DFT results

Ca₃PtAl₃ in C2/m was studied in DFT-r2SCAN, where its mean atoms-in-molecules (AIM) basin volume for Ca equals 15.8 Å^3, its mean atoms-in-molecules (AIM) basin volume for Pt equals 40.3 Å^3 and its mean atoms-in-molecules (AIM) basin volume for Al equals 28.7 Å^3.

La8AuSn2 in C2/m was studied in DFT-r2SCAN, where its mean atoms-in-molecules (AIM) basin volume for La equals 30.7 Å^3, its mean atoms-in-molecules (AIM) basin volume for Au equals 37.5 Å^3 and its mean atoms-in-molecules (AIM) basin volume for Sn equals 41.5 Å^3.

Within DFT-r2SCAN, Y₂Pd₃PtGe₄ in P-4m2 is found to have a mean atoms-in-molecules (AIM) basin volume for Y of 16.0 Å^3, a mean atoms-in-molecules (AIM) basin volume for Pd of 20.2 Å^3, a mean atoms-in-molecules (AIM) basin volume for Pt of 22.4 Å^3 and a mean atoms-in-molecules (AIM) basin volume for Ge of 17.1 Å^3.

ZrNi₂Rh in P4/mmm was studied in DFT-r2SCAN, where its mean atoms-in-molecules (AIM) basin volume for Zr equals 11.9 Å^3, its mean atoms-in-molecules (AIM) basin volume for Ni equals 12.9 Å^3 and its mean atoms-in-molecules (AIM) basin volume for Rh equals 17.1 Å^3.

Sc₅CN₄ in I4/m was studied in DFT-r2SCAN, where its mean atoms-in-molecules (AIM) basin volume for Sc equals 8.8 Å^3, its mean atoms-in-molecules (AIM) basin volume for C equals 15.7 Å^3 and its mean atoms-in-molecules (AIM) basin volume for N equals 14.2 Å^3.

C₄H₁₀O₂SSn in Pnma was studied in r2SCAN+rVV10, where its mean atoms-in-molecules (AIM) basin volume for Sn equals 15.4 Å^3, its mean atoms-in-molecules (AIM) basin volume for H equals 6.9 Å^3, its mean atoms-in-molecules (AIM) basin volume for C equals 10.7 Å^3, its mean atoms-in-molecules (AIM) basin volume for O equals 15.8 Å^3 and its mean atoms-in-molecules (AIM) basin volume for S equals 33.2 Å^3.

Ca₂EuCu₂O₄Cl₂ in I4/mmm was studied in r2SCAN+U, where its mean atoms-in-molecules (AIM) basin volume for Ca equals 12.6 Å^3, its mean atoms-in-molecules (AIM) basin volume for Eu equals 15.1 Å^3, its mean atoms-in-molecules (AIM) basin volume for Cu equals 10.3 Å^3, its mean atoms-in-molecules (AIM) basin volume for O equals 12.0 Å^3 and its mean atoms-in-molecules (AIM) basin volume for Cl equals 27.2 Å^3.

PdV3S6 in P-1 was studied in DFT-r2SCAN, where its mean atoms-in-molecules (AIM) basin volume for Pd equals 15.0 Å^3, its mean atoms-in-molecules (AIM) basin volume for V equals 9.1 Å^3 and its mean atoms-in-molecules (AIM) basin volume for S equals 21.8 Å^3.

ErTl₃ in Pm-3m was studied in DFT-r2SCAN, where its mean atoms-in-molecules (AIM) basin volume for Er equals 18.5 Å^3 and its mean atoms-in-molecules (AIM) basin volume for Tl equals 28.5 Å^3.

Within r2SCAN+rVV10, AuMo6Te6 in C2 is found to have a mean atoms-in-molecules (AIM) basin volume for Au of 23.9 Å^3, a mean atoms-in-molecules (AIM) basin volume for Mo of 15.2 Å^3 and a mean atoms-in-molecules (AIM) basin volume for Te of 35.3 Å^3.

Within r2SCAN+rVV10, CeAgTeS in R-3m is found to have a mean atoms-in-molecules (AIM) basin volume for Ag of 22.6 Å^3, a mean atoms-in-molecules (AIM) basin volume for Ce of 21.2 Å^3, a mean atoms-in-molecules (AIM) basin volume for Te of 35.9 Å^3 and a mean atoms-in-molecules (AIM) basin volume for S of 28.9 Å^3.

Within r2SCAN+rVV10, C₁₁H₁₉Cl₂FeN₂PS in P-1 is found to have a mean atoms-in-molecules (AIM) basin volume for N of 13.3 Å^3, a mean atoms-in-molecules (AIM) basin volume for H of 6.4 Å^3, a mean atoms-in-molecules (AIM) basin volume for Fe of 13.2 Å^3, a mean atoms-in-molecules (AIM) basin volume for C of 9.8 Å^3, a mean atoms-in-molecules (AIM) basin volume for P of 6.9 Å^3 and a mean atoms-in-molecules (AIM) basin volume for S of 34.0 Å^3.

Sc3Ti3In2 in Pm was studied in DFT-r2SCAN, where its mean atoms-in-molecules (AIM) basin volume for Sc equals 13.4 Å^3, its mean atoms-in-molecules (AIM) basin volume for Ti equals 19.7 Å^3 and its mean atoms-in-molecules (AIM) basin volume for In equals 34.0 Å^3.

Co₂GeF₈ in P-1 was studied in r2SCAN+U, where its mean atoms-in-molecules (AIM) basin volume for Co equals 9.5 Å^3, its mean atoms-in-molecules (AIM) basin volume for Ge equals 5.4 Å^3 and its mean atoms-in-molecules (AIM) basin volume for F equals 12.8 Å^3.

Within DFT-r2SCAN, Ti2Fe21B6 in Fm-3m is found to have a mean atoms-in-molecules (AIM) basin volume for Ti of 9.9 Å^3, a mean atoms-in-molecules (AIM) basin volume for Fe of 11.1 Å^3 and a mean atoms-in-molecules (AIM) basin volume for B of 8.9 Å^3.

Within DFT-r2SCAN, ScZrMn₁₇ in P1 is found to have a mean atoms-in-molecules (AIM) basin volume for Sc of 12.7 Å^3, a mean atoms-in-molecules (AIM) basin volume for Zr of 16.8 Å^3 and a mean atoms-in-molecules (AIM) basin volume for Mn of 15.6 Å^3.